According to DFT-PBE, F5Mn2 in No. 2 has a ΔEf of -2.4 eV per atom.